First-principles data

Calculations on NbZr2Ru4Ge2Si2 in Immm, #71 with HSE06 hybrid DFT yield a density of states within about 0.4 eV of the Fermi level of 0.337 states/eV per atom. With rev-vdW-DF2, we obtain for Pt5SSe4Te5 in P3m1 (+1% biaxial strain in the (0001) plane) a density of states within about 0.4 eV of the Fermi level of 0.380 states/eV per atom, an energy relative to the unstrained cell of 2.225 meV/atom and a mean in-plane stress, positive in tension of 1.602 GPa. Calculations on ordered NbSn1.5Ge0.5 in Fdd2, #43 (uniaxial strain ∥ [001]: -1.2%) with r²SCAN+D3(BJ) yield a density of states within about 0.4 eV of the Fermi level of 0.484 states/eV per atom. With BEEF-vdW, we obtain for Rh3Ni3Ru2Al8 in P4/mmm, #123 a density of states within about 0.4 eV of the Fermi level of 0.366 states/eV per atom. With r²SCAN+rVV10, we obtain for tantalum diselenide in P-6m2, #187 (+4.5% equibiaxial strain in (0001)) a density of states within about 0.4 eV of the Fermi level of 0.702 states/eV per atom. With r2SCAN meta-GGA, we obtain for V4NO in I4_1md, #109 (same cell size and shape as Ti4NO) a density of states within about 0.4 eV of the Fermi level of 0.962 states/eV per atom. Calculations on Ta7Pt6 in R-3m, #166 with HSE06 hybrid DFT yield a density of states within about 0.4 eV of the Fermi level of 0.505 states/eV per atom. With DFT (PBEsol), we obtain for TiMoSi6C8 in R3m (at 15 GPa) a density of states within about 0.4 eV of the Fermi level of 0.142 states/eV per atom. With DFT (PBEsol), we obtain for La3InN2 in P6_3/mmc, #194 (same cell size and shape as Y3InN2) a density of states within about 0.4 eV of the Fermi level of 0.617 states/eV per atom. Calculations on ScTiCu2Si2 in P2_1/m, #11 with SG4 yield a density of states within about 0.4 eV of the Fermi level of 0.528 states/eV per atom. With r2SCAN meta-GGA, we obtain for copper indium diselenide in R-3m, #166 a density of states within about 0.4 eV of the Fermi level of 0.410 states/eV per atom. With r2SCAN meta-GGA, we obtain for Ti5Pd2NiSi8 in Pm, #6 (-1% equibiaxial strain in (001)) a density of states within about 0.4 eV of the Fermi level of 0.408 states/eV per atom, an energy relative to the unstrained cell of 2.406 meV/atom and a mean in-plane stress, positive in tension of -2.519 GPa. Calculations on HfGa2-type TiAl2 (-1.6% equibiaxial strain in (100)) with r2SCAN meta-GGA yield a density of states within about 0.4 eV of the Fermi level of 0.406 states/eV per atom, an energy relative to the unstrained cell of 6.619 meV/atom and a mean in-plane stress, positive in tension of -4.140 GPa. With r2SCAN meta-GGA, we obtain for LuAu4 in C2/m, #12 a density of states within about 0.4 eV of the Fermi level of 0.236 states/eV per atom. With DFT (PBEsol), we obtain for La3Co7Pd2 in R-3m (on the lattice of La3Ir7Pd2) a density of states within about 0.4 eV of the Fermi level of 1.348 states/eV per atom, a spin polarisation near the Fermi level of -64.72 % and a largest spin moment on one atom of 1.454 μB. With DFT (PBEsol), we obtain for Fe5Ni6Ge in C2/m, #12 a density of states within about 0.4 eV of the Fermi level of 0.836 states/eV per atom, a spin polarisation near the Fermi level of -32.44 % and a largest spin moment on one atom of 2.469 μB. Calculations on Ta2Sn3S10 in P-3m1 (on the lattice of Ta2Sn3Se10) with vdW-DF3-opt1 yield a density of states within about 0.4 eV of the Fermi level of 0.343 states/eV per atom. Calculations on TiHf2VO8 in C222, #21 (+1% equibiaxial strain in (100)) with WC yield a density of states within about 0.4 eV of the Fermi level of 0.277 states/eV per atom, a spin polarisation near the Fermi level of 94.72 % and a largest spin moment on one atom of 0.924 μB. Calculations on TaWSSe3 in P-3m1 (at 4 GPa) with rev-vdW-DF2 yield a density of states within about 0.4 eV of the Fermi level of 0.340 states/eV per atom. Calculations on ThMn2Si2 in I4/mmm (spins 120° spiral) with DFT (PBEsol) yield a density of states within about 0.4 eV of the Fermi level of 0.654 states/eV per atom, a largest spin moment on one atom of 1.628 μB and an energy relative to the parallel start of -17.84 meV per Mn atom. When ThMn2Si2 (tetragonal, I4/mmm) is measured, the ordered moment is 1.75 μB (for Mn). Calculations on Hf2AlO5 in Cmcm, #63 (same cell size and shape as Ti2AlO5) with HSE06 hybrid DFT yield a density of states within about 0.4 eV of the Fermi level of 0.088 states/eV per atom. With r2SCAN meta-GGA, we obtain for Y3Ni3Zn2N2 in R-3m, #166 a density of states within about 0.4 eV of the Fermi level of 0.415 states/eV per atom. Calculations on VMo3SSe7 in Pm, #6 with r²SCAN+D3(BJ) yield a density of states within about 0.4 eV of the Fermi level of 0.293 states/eV per atom. Calculations on Nb4WB6 in Cmmm, #65 with DFT (PBEsol) yield a density of states within about 0.4 eV of the Fermi level of 0.319 states/eV per atom.